DFT results

amorphous InGaZnO_x (In/Ga/Zn molar ratio 2/3/1), O atom (bonded to 2 In and 1 Ga; 2.94 Å from the defect) at an O vacancy holding one H (charge +1; as H on metal; the missing O was bonded to 2 In and 2 Ga; nearest metals Ga at 1.9 Å, Ga at 2.4 Å, In at 2.4 Å, In at 2.8 Å and In at 3.4 Å) by LAK on r2SCAN geometries (remark: such values missed their lab check; a learned potential made the glass) -> ¹⁷O quadrupolar coupling constant C_Q 4.56 MHz
reaction Ru(chd)(CO)3* → Ru(chd)(CO)2* + CO* on Al/Ru-terminated RuAl(110), chd: 1,3-cyclohexadiene by optB88-vdW//rev-vdW-DF2 (remark: the same calculation in rev-vdW-DF2 missed its lab check; the barrier may be too low, as DFT didn't follow the whole path) -> reaction barrier measured from the adsorbed reactant 0.22 eV, transition-state energy referenced to the vapor-phase reactant -3.32 eV
interstitial H near the interface of GeO2 on Ge(110), 5.6 Å into the amorphous GeO2 from interface 2, bonded to 1 O at charge +1, bonded to 1 O at charge -1 by HSE06 (remark: one site in one model; a metastable level; its rebonding leaves an atom further out short of a bond; the H stays a proton, with its electrons on the stack's own atoms; this method missed its lab check) -> mass-weighted structural difference between the equilibrium geometries in charge states 0 and -1 4.3 amu^½ Å
hydroxylated monoclinic-phase HfO$_{2}$ (-111), OH site density 2.3 per nm² terminal plus 2.3 per nm² bridging, reaction O-H* + O-Hf(OMe)3* → (O)2Hf(OMe)2* + MeOH (later ligand exchange; following O-H* + Hf(OMe)4 → O-Hf(OMe)3* + MeOH; the grafted Hf is bonded to two O of the surface), 1.31 nm² cell by HSE06-D3(BJ)//r2SCAN+rVV10 (remark: r2SCAN+rVV10 missed its lab check on barriers; the path ends above the lowest product, and the step's own rise may be far lower) -> overall kinetic barrier for reaction and desorption (largest cumulative climb between any state and a later one) 3.51 eV